First-principles data

HfSiO4 (space group Cmmm, no. 65) (cell parameters taken from TiSiO4) was studied in DFT-LDA, where its theoretical band gap equals 1.64 eV. In experiments on unstrained HfSiO4 (amorphous), the band gap is 6.0 eV.